First-principles data

## amorphous HfO2 film surface with an areal OH density of 6.7/nm², reaction O-H* + HfCl4 → O-HfCl3* + HCl at a full inhibitor layer of butyl(dimethylamino)dimethylsilane (bound by SiMe2(nBu)(NMe2) + H* → SiC6H15* + C2H7N; 2.5 per nm²), 1.19 nm² cell
r2SCAN+rVV10 results
remark: one patch of a glass that a learned potential made
reacting H-Cl distance at the transition state: 1.35 Å
reacting Hf-O distance at the transition state: 1.96 Å
reacting O-H distance at the transition state: 1.62 Å
reacting Hf-Cl distance at the transition state: 3.33 Å

## bare Cu(111) slab, reaction Ru(EtCp)2 → Ru(EtCp)* + EtCp* (Ru(EtCp)2 = bis(ethylcyclopentadienyl)ruthenium) at a full inhibitor layer of butylsilane (bound by SiH3(nBu) → SiC4H11* + ½ H2; 6.1 per nm²), 1.48 nm² cell, gas at 10 Pa
transition-state theory on r2SCAN+rVV10 results
remark: not checked against measurements; a surface atom is drawn up, over an unknown barrier; from a constrained structure, not a true saddle; its electronic state is in doubt; with estimated vibrations
log10 of the prefactor of the reaction from the adsorbed state in s⁻¹ (250 °C): 13.9
log10 of the rate constant of the reaction from the adsorbed state in s⁻¹ (250 °C): -38.6

## bare W(110), reaction Hf(NMe2)4 → Hf(NMe2)3* + NMe2* (Hf(NMe2)4 = tetrakis(dimethylamido)hafnium) at a full inhibitor layer of butyltrihydroxysilane (bound by Si(nBu)(OH)3 → SiC4H11O3* + ½ H2; 5.4 per nm²), less one molecule per cell,, 1.48 nm² cell, gas at 10 Pa
transition-state theory on optB88-vdW//r2SCAN+rVV10 results
remark: not checked against measurements; from a constrained structure, not a true saddle; the final products' energy is unknown; the inhibitors move aside, over an unknown barrier; the reference layer relaxed to a lower form; with estimated vibrations
log10 of the net rate per site in s⁻¹, ignoring competing reactions (150 °C): -65.4
log10 of the net rate per site in s⁻¹, ignoring competing reactions (250 °C): -54.2
log10 of the net rate per site in s⁻¹, ignoring competing reactions (350 °C): -46.6

## bare Ru(0001), reaction Hf(NMe2)4 → C8H23HfN4* + H* (by C-H scission; Hf(NMe2)4 = tetrakis(dimethylamido)hafnium) at a full inhibitor layer of butyltrihydroxysilane (bound by Si(nBu)(OH)3 → SiC4H11O3* + ½ H2; 5.1 per nm²), 1.57 nm² cell, gas at 10 Pa
transition-state theory on rev-vdW-DF2//r2SCAN+rVV10 results
remark: not checked against measurements; from a constrained structure, not a true saddle; the final products' energy is unknown; with estimated vibrations
log10 of the net rate per site in s⁻¹, ignoring competing reactions (150 °C): -84.0
log10 of the net rate per site in s⁻¹, ignoring competing reactions (250 °C): -69.2
log10 of the net rate per site in s⁻¹, ignoring competing reactions (350 °C): -59.2

## amorphous SiO2 with 4.1 OH per nm², carrying the product of O-H* + Ru(cymene)(chd) → O-Ru(cymene)(chd·H)*, reaction Ru(cymene)(chd·H)* + H2 → Ru(chd·H)(H2)* + cymene (with further changes of bonds), 1.45 nm² cell, gas at 10 Pa
transition-state theory on rev-vdW-DF2//r2SCAN+rVV10 results
remark: not checked against measurements; a lower path may exist; one patch of a glass that a learned potential made; other bonds change too; the precursor's own reaction is doubtful; the saddle covers only part of the step; the slab has a lower form; with estimated vibrations
log10 of the net rate per site in s⁻¹, ignoring competing reactions (150 °C): -10.1
log10 of the net rate per site in s⁻¹, ignoring competing reactions (250 °C): -7.3
log10 of the net rate per site in s⁻¹, ignoring competing reactions (350 °C): -5.4
log10 of the net rate per site in s⁻¹, ignoring competing reactions (450 °C): -4.0

## bare TiN(100) slab, reaction Ru(tmm)(CO)3 → Ru(tmm)(CO)2* + CO* (Ru(tmm)(CO)3 = tricarbonyl(trimethylenemethane)ruthenium) at a full inhibitor layer of pinacolborane (bound by HBpin → HBpin*; 2.2 per nm²), less one molecule per cell,, 1.78 nm² cell, gas at 10 Pa
transition-state theory on r2SCAN+rVV10 results
remark: not checked against measurements; an unconfirmed saddle; its electronic state is in doubt; the inhibitors move aside, over an unknown barrier; with estimated vibrations
Arrhenius activation energy of the reaction from the adsorbed state (250 °C): 0.55 eV
log10 of the prefactor of the reaction from the adsorbed state in s⁻¹ (250 °C): 13.1
log10 of the rate constant of the reaction from the adsorbed state in s⁻¹ (250 °C): 7.8
log10 of the reverse rate constant in s⁻¹ (250 °C): 2.3
log10 of the forward rate per site in s⁻¹, ignoring the reverse reaction (250 °C): 3.9

## amorphous Si3N4 with surface densities of 4.3 NH2 and 4.3 NH per nm², reaction [C2H4S2]H* + Hf(NMe2)4 → [C2H4S2]Hf(NMe2)3* + HNMe2 (Hf(NMe2)4 = tetrakis(dimethylamido)hafnium) at a full inhibitor layer of 1,2-ethanedithiol (bound by ethanedithiol + NH2* → C2H5S2* + NH3; 3.4 per nm²), 1.16 nm² cell, gas at 10 Pa
transition-state theory on HSE06-D3(BJ)//r2SCAN+rVV10 results
remark: not checked against measurements; its edge-sharing tetrahedra may be unusually reactive; one patch of a glass that a learned potential made; the reference layer relaxed to a lower form; the slab has a lower form; the top may be a constrained point on the way into the layer; with estimated vibrations
Arrhenius activation energy of the reaction from the adsorbed state (250 °C): 0.25 eV
log10 of the rate constant of the reaction from the adsorbed state in s⁻¹ (250 °C): 10.7
log10 of the reverse rate constant in s⁻¹ (250 °C): 4.7
log10 of the reaction probability per collision (250 °C): -1.4

## a-Al2O3 surface covered with fluorine at 7.2 atoms/nm², reaction F* + HfCl4 → Cl* + HfFCl3, 1.11 nm² cell, gas at 10 Pa
transition-state theory on optB88-vdW//r2SCAN+rVV10 results
remark: r2SCAN+rVV10 missed its lab check on sticking probabilities; a higher saddle may lie on the way; a lower path may exist; includes a rearrangement of the surface; one patch of a glass that a learned potential made; other bonds change too; the saddle may be that of another motion; the slab has a lower form
log10 of the rate constant of the reaction from the adsorbed state in s⁻¹ (250 °C): 6.7
log10 of the forward rate per site in s⁻¹, ignoring the reverse reaction (250 °C): 4.1

## Mo(110), with half a layer of O in threefold hollows (2×1), tricarbonyl(trimethylenemethane)ruthenium adsorbed on a full inhibitor layer of (dimethylamino)trimethylsilane (bound by SiMe3(NMe2) → SiC3H9* + C2H6N*; 1.1 per nm²), less one molecule per cell,, 1.82 nm² cell
transition-state theory on rev-vdW-DF2//r2SCAN+rVV10 results
remark: not checked against measurements; with estimated vibrations
Arrhenius activation energy of molecular desorption (250 °C): 0.53 eV
log10 of the rate constant of molecular desorption in s⁻¹ (150 °C): 11.2
log10 of the rate constant of molecular desorption in s⁻¹ (250 °C): 12.4